Computed values

FHO3S [P212121] by r2SCAN + spin-orbit coupling => valence spin splitting 0.00 meV, conduction spin splitting 0.00 meV
C2H8AgClN2O4 [P21/c] by r2SCAN + spin-orbit coupling => valence spin splitting 0.00 meV, valence spin splitting coefficient α 0.00 eV Å, conduction spin splitting 0.00 meV, conduction spin splitting coefficient α 0.00 eV Å
Li2PbBeO4 [I-4] by r2SCAN + spin-orbit coupling => valence spin splitting 0.00 meV, conduction spin splitting 0.00 meV
LaMo2O9Sb [C2/c] by r2SCAN + spin-orbit coupling => valence spin splitting 0.00 meV, valence spin splitting coefficient α 0.00 eV Å, conduction spin splitting 0.00 meV, conduction spin splitting coefficient α 0.00 eV Å
AsAuKS3 [C2/m] by r2SCAN + spin-orbit coupling => valence spin splitting 0.00 meV, valence spin splitting coefficient α 0.00 eV Å, conduction spin splitting 0.00 meV, conduction spin splitting coefficient α 0.00 eV Å
K6P4W [P63mc] by r2SCAN + spin-orbit coupling => valence spin splitting 0.00 meV, conduction spin splitting 0.00 meV
ThGeS4 [I41/amd] by r2SCAN + spin-orbit coupling => valence spin splitting 0.00 meV, valence spin splitting coefficient α 0.00 eV Å, conduction spin splitting 0.00 meV, conduction spin splitting coefficient α 0.00 eV Å
CeCl4F2Rb2 [C2/m] by r2SCAN + spin-orbit coupling => valence spin splitting 0.00 meV, valence spin splitting coefficient α 0.00 eV Å, conduction spin splitting 0.00 meV, conduction spin splitting coefficient α 0.00 eV Å
La2AuS4 [P21/c] by r2SCAN + spin-orbit coupling => valence spin splitting 0.00 meV, valence spin splitting coefficient α 0.00 eV Å, conduction spin splitting 0.00 meV, conduction spin splitting coefficient α 0.00 eV Å
CdAu2F12 [C2/c] by r2SCAN + spin-orbit coupling => valence spin splitting 0.00 meV, valence spin splitting coefficient α 0.00 eV Å, conduction spin splitting 0.00 meV, conduction spin splitting coefficient α 0.00 eV Å
AlCsGeO4 [Imm2] by r2SCAN + spin-orbit coupling => valence spin splitting 6 meV, conduction spin splitting 0.00 meV
NaO8Se2Tl [C2/m] by r2SCAN + spin-orbit coupling => valence spin splitting 0.00 meV, valence spin splitting coefficient α 0.00 eV Å, conduction spin splitting 0.00 meV, conduction spin splitting coefficient α 0.00 eV Å
C15H14FNO2 [C2] by r2SCAN + spin-orbit coupling => valence spin splitting 0.00 meV, conduction spin splitting 0.00 meV
AsCu2KS3 [P-1] by r2SCAN + spin-orbit coupling => valence spin splitting 0.00 meV, valence spin splitting coefficient α 0.00 eV Å, conduction spin splitting 0.00 meV, conduction spin splitting coefficient α 0.00 eV Å
Cl2F2Hf [P2/c] by r2SCAN + spin-orbit coupling => valence spin splitting 0.00 meV, valence spin splitting coefficient α 0.00 eV Å, conduction spin splitting 0.00 meV, conduction spin splitting coefficient α 0.00 eV Å
Cs2S2Te [Cmc21] by r2SCAN + spin-orbit coupling => valence spin splitting 0.00 meV, conduction spin splitting 21 meV
C4H4Li2O6 [P21/c] by r2SCAN + spin-orbit coupling => valence spin splitting 0.00 meV, valence spin splitting coefficient α 0.00 eV Å, conduction spin splitting 0.00 meV, conduction spin splitting coefficient α 0.00 eV Å
Li2NbS4Ta [P-6m2] by r2SCAN + spin-orbit coupling => valence spin splitting 0.00 meV, conduction spin splitting 14 meV
TlLaI [P-3m1] by r2SCAN + spin-orbit coupling => valence spin splitting 0.00 meV, valence spin splitting coefficient α 0.00 eV Å, conduction spin splitting 0.00 meV, conduction spin splitting coefficient α 0.00 eV Å
C15H13N3OS2 [P-1] by r2SCAN + spin-orbit coupling => valence spin splitting 0.00 meV, valence spin splitting coefficient α 0.00 eV Å, conduction spin splitting 0.00 meV, conduction spin splitting coefficient α 0.00 eV Å
CsRbIn2Br8 [I-4] by r2SCAN + spin-orbit coupling => valence spin splitting 0.00 meV, conduction spin splitting 0.00 meV
C14H12F2N4S2 [P-1] by r2SCAN + spin-orbit coupling => valence spin splitting 0.00 meV, valence spin splitting coefficient α 0.00 eV Å, conduction spin splitting 0.00 meV, conduction spin splitting coefficient α 0.00 eV Å
ScSe2 [C2/m] by r2SCAN + spin-orbit coupling => valence spin splitting 0.00 meV, valence spin splitting coefficient α 0.00 eV Å, conduction spin splitting 0.00 meV, conduction spin splitting coefficient α 0.00 eV Å
perovskite O3SnSr [Pnma] by r2SCAN + spin-orbit coupling => valence spin splitting 0.00 meV, valence spin splitting coefficient α 0.00 eV Å, conduction spin splitting 0.00 meV, conduction spin splitting coefficient α 0.00 eV Å
CsScH2As2O8 [P21/c] by r2SCAN + spin-orbit coupling => valence spin splitting 0.00 meV, valence spin splitting coefficient α 0.00 eV Å, conduction spin splitting 0.00 meV, conduction spin splitting coefficient α 0.00 eV Å
S6SiSn4 [Cc] by r2SCAN + spin-orbit coupling => valence spin splitting 0.00 meV, valence spin splitting coefficient α 0.05 eV Å, conduction spin splitting 65 meV
BrI3Pb3S [P21/m] by r2SCAN + spin-orbit coupling => valence spin splitting 0.00 meV, valence spin splitting coefficient α 0.00 eV Å, conduction spin splitting 0.00 meV, conduction spin splitting coefficient α 0.00 eV Å
Cu2LiS4Sb [I-42m] by r2SCAN + spin-orbit coupling => valence spin splitting 0.00 meV, valence spin splitting coefficient α 0.08 eV Å, conduction spin splitting 0.00 meV, conduction spin splitting coefficient α 0.16 eV Å
Cl5CsMgZn [C2/c] by r2SCAN + spin-orbit coupling => valence spin splitting 0.00 meV, valence spin splitting coefficient α 0.00 eV Å, conduction spin splitting 0.00 meV, conduction spin splitting coefficient α 0.00 eV Å
C14H22O4 [P21] by r2SCAN + spin-orbit coupling => valence spin splitting 2 meV, conduction spin splitting 0.00 meV
Na4CdP2 [R-3m] by r2SCAN + spin-orbit coupling => valence spin splitting 0.00 meV, valence spin splitting coefficient α 0.00 eV Å, conduction spin splitting 0.00 meV, conduction spin splitting coefficient α 0.00 eV Å
Li2BeSiO4 [C2221] by r2SCAN + spin-orbit coupling => valence spin splitting 0.00 meV, conduction spin splitting 0.00 meV